According to r2SCAN+rVV10, NaZnP in R3m has a density of 3.04 g/cm³ and a cohesive energy of 2.59 eV/atom.

At the DFT-r2SCAN level, PPdRh in No. 189 (treated as non-magnetic) shows a density of 9.75 g/cm³, a cohesive energy of 4.97 eV/atom and a states at Fermi level of 0.223 per eV per atom.

At the DFT-r2SCAN level, K3Pd4Ag11 in P6/mmm shows a density of 7.64 g/cm³, a cohesive energy of 2.83 eV/atom and a states at Fermi level of 0.234 per eV per atom.

According to DFT-PBEsol, HoLa₃O₄Te₂ in No. 38 has a density of 7.19 g/cm³.